Simulation summary

orthorhombic BaSrZr$_2$O$_6$ (space group Pmm2), -3% strain along the [100] axis, no transverse cell relaxation
functional: rigid-ion Morse (force field)
remark: doubtful
E(ε) − E(0): 18.06 meV/atom
uniaxial normal stress (compression negative): -14.13 GPa

greenockite (CdS), +2.4% [0001] uniaxial strain
functional: PET-OMAD-S (machine-learned potential)
E(ε) − E(0): 2.970 meV/atom
uniaxial normal stress (compression negative): 1.627 GPa

MgSiPAs (space group R3m), +3% biaxial strain in the (0001) plane, other dimensions held
functional: PET-MAD-S 1.6 (machine-learned potential)
E(ε) − E(0): 15.04 meV/atom
mean in-plane stress σ$_∥$ (positive = tensile): 3.381 GPa

monoclinic MgZnAl$_4$O$_8$ (space group Cm), +1.5% biaxial strain in (001), no Poisson relaxation
functional: rigid-ion Morse (force field)
E(ε) − E(0): 5.877 meV/atom
mean in-plane stress σ$_∥$ (positive = tensile): 6.306 GPa

hexagonal InTe (space group P6$_3$/mmc), +1.6% strain along the [11-20] axis, no transverse cell relaxation
functional: CHGNet 0.3.0+D3(BJ) (machine-learned potential)
E(ε) − E(0): 0.406 meV/atom
uniaxial normal stress (compression negative): 0.224 GPa

ideal β-cristobalite GeO$_2$ (space group Fd-3m), +1% biaxial strain parallel to (110)
functional: AM05
E(ε) − E(0): 2.109 meV/atom
mean in-plane stress σ$_∥$ (positive = tensile): 1.583 GPa

trigonal SnGe$_3$Si$_8$ (space group P3m1), -2.4% biaxial strain parallel to (0001)
functional: GGA-PBEsol
E(ε) − E(0): 15.62 meV/atom
mean in-plane stress σ$_∥$ (positive = tensile): -4.957 GPa

cubic AgF (space group Pm-3m), -2% biaxial strain parallel to (001)
functional: PET-OMat-S (machine-learned potential)
E(ε) − E(0): 3.973 meV/atom
mean in-plane stress σ$_∥$ (positive = tensile): -2.256 GPa